Computed values

Formula & Symmetry & Theory & Result \\
\hline
As1 Ge1 La4 S2 & #10 & r2SCAN+rVV10 & lanthanum 5d occupation number per atom 2.0; lanthanum 4f occupation number per atom 0.2; centre of gravity of the occupied La 4f states with respect to the Fermi energy -2.11 eV; germanium 4s occupation number per atom 1.3; centre of gravity of the occupied Ge 4s states with respect to the Fermi energy -7.55 eV; germanium 4p occupation number per atom 3.0 \\
As2 Ba6 Br3 Rh1 & #12 & r2SCAN+rVV10 shifted to the HSE06 gap & index of refraction at 589 nm for light polarized perpendicular to the ab-plane 3.26; refractive index along the a axis at 589 nm 3.83; refractive index along the b axis at 589 nm 3.95 \\
NaTlNiF6 & P-31c & r2SCAN+U & density-of-states mass of conduction electrons 0.54 m₀; N$_c$ at 300 K 1e+19 cm^-3; energy separation to the next conduction band of the same spin 0.64 eV; spin splitting between the conduction band edges 0.05 eV; m$_h$ 26 m₀; valence band DOS mass 20 m₀ \\
Cd1 Co1 Na2 O4 & #82 & r2SCAN+U & Néel temperature 32 K; MFA critical temperature T$_c$ 75 K; Weiss constant θ -92 K; magnon bandwidth W 14 meV; maximum magnon velocity v$_{max}$ 8.0 km/s \\